Calculated properties

We ran r²SCAN on tetragonal beryllium copper scandium telluride (Be$_{2}$CuScTe$_{4}$) (I-42m) and found that its heat of formation is -0.56 eV atom⁻¹.
We ran LDA on orthorhombic F (fluorine) (Fmmm) (1 GPa) and found that its computed lowest direct band-gap energy E$_{dir}$ is 1.153 eV.
We ran MEAM (force field) on B20 PtAl (P2$_{1}$3) (uniaxial [111] strain of +3.6%) and found that its strain energy E$_{s}$ is 7.391 meV/atom and its applied uniaxial stress (σ > 0 for tension) is 4.109 GPa.
When trigonal GaAl$_{2}$P$_{2}$As (P3m1) (uniaxial [11-20] strain of +2%) is calculated with PET-OMAD-S (machine-learned potential), the strain energy E$_{s}$ is 2.705 meV/atom and the applied uniaxial stress (σ > 0 for tension) is 2.057 GPa.
When CdI2-type tin(IV) selenide (+1.12% shear deformation between [11-20] and [0001]) is calculated with rVV10 (remark: doubtful: it relaxed to a cell whose proportions differ from the given one's by over 8%), the strain energy E$_{s}$ is 0.093 meV/atom and the stress in shear is 0.100 GPa.
When tetragonal lanthanum gold silicide (LaAuSi) (I-4m2) is calculated with MACE-MPA-0 (machine-learned potential), the G$_{H}$ is 31.96 GPa, the isotropic Young's modulus in the Voigt–Reuss–Hill (VRH) scheme is 84.71 GPa, the C$_{11}$ is 119.9 GPa, the C$_{12}$ is 52.77 GPa, the C$_{13}$ is 60.82 GPa and the C$_{33}$ is 142.3 GPa.
When tetragonal ordered AlAs$_{0.5}$Sb$_{0.5}$ (P-4m2) (uniaxial [110] strain of -1.5%) is calculated with HSE, the atomic volume is 25.8 Å3/atom.
When tetragonal Rb$_{2}$SnBr$_{6}$ (rubidium hexabromostannate) (I4/m) is calculated with GW (G₀W₀@HSE06), the computed band-gap energy is 3.78 eV.
We ran GGA-PBEsol on β-tellurium trioxide ((10-10) biaxial strain, ε = -0.8%) and found that its strain energy E$_{s}$ is 1.258 meV/atom and its mean in-plane stress (negative in compression) is -2.172 GPa.
When hexagonal titanium zinc aluminum silicide (Ti$_{3}$ZnAl$_{3}$Si$_{2}$) (P-62m) is calculated with GGA-PBEsol (remark: doubtful), the phonon contribution to the basal-plane electrical resistivity at 300 K is 131.7 μΩ cm, the e-ph resistivity at 300 K (I ∥ c) is 128.8 μΩ cm, the electron-phonon coupling strength λ is 0.465 and the mean free path of electrons at 300 K is 2.840 nm.
When orthorhombic Mg$_{2}$AsN$_{3}$ (Cmc2$_{1}$) is calculated with PET-OMat-S (machine-learned potential), the atomic volume is 12.4 Å3/atom.
We ran r²SCAN on rhombohedral Ba-Au-Cu compound Ba$_{2}$AuCu (R3m) (uniaxial [1-100] strain of +1.2%) (remark: without LO-TO splitting) and found that its top zone-centre optical mode is 132 cm^-1.
When cubic Hf-Ni-Ga compound HfNi$_{2}$Ga (Fm-3m) is calculated with TPSS, the computed band-gap energy is 0.00 eV.
When tetragonal BiGaO$_{2}$S (P4mm) is calculated with vdW-DF2, the electron band mass is 0.34 m_e.
We ran SevenNet-0 (machine-learned potential) on CrB-type niobium monoboride (Cmcm) ((001) biaxial strain, ε = -1.6%) and found that its lowest ω$_{opt}$(Γ) (< 0 if imaginary) is 138.5 cm^-1.
When tetragonal ruthenium tantalum oxide (RuTaO$_{4}$) (I4$_{1}$md) is calculated with SevenNet-l3i5 (machine-learned potential), the atomic volume is 11.6 Å3/atom.
We ran r2SCAN+D3(BJ) on monoclinic ScIn$_{3}$Se$_{4}$Te$_{2}$ (Cm) and found that its atomic volume is 29.3 Å3/atom.
When tetragonal Ti-Mo-Co compound Ti$_{5}$MoCo$_{4}$ (P4/mmm) ((110) biaxial strain, ε = +1.5%) is calculated with GGA-PBEsol (remark: without LO-TO splitting), the top zone-centre optical mode is 327 cm^-1.
When CaIn2P2 (R-3m) is calculated with LDA, the computed lowest direct band-gap energy E$_{dir}$ is 0.306 eV.
When rhombohedral InBP$_{2}$ (R3m) is calculated with LDA (remark: doubtful: it includes the strain energy of another functional's geometry), the heat of formation is 0.14 eV atom⁻¹.
When cristobalite-type PNO (I2$_{1}$2$_{1}$2$_{1}$) (uniaxial [100] strain of +1.6%) is calculated with GGA-PBEsol, the strain energy E$_{s}$ is 0.911 meV/atom and the applied uniaxial stress (σ > 0 for tension) is 1.450 GPa.
When tetragonal Cs$_{2}$MoOF$_{5}$ (I4mm) ((001) biaxial strain, ε = -3.6%) is calculated with PET-OMat-S+D3(BJ) (machine-learned potential), the atomic volume is 21.1 Å3/atom.
When Ta2NbCo6Cu3 (Immm) is calculated with GGA-PBEsol, the average distance from Ta to its 8 nearest neighbors is 2.499 Å.
We ran TASK on Mg2Cd2HgTe5 (R3m) (-1.2% biaxial strain in the (0001) plane) and found that its computed band-gap energy is 1.36 eV.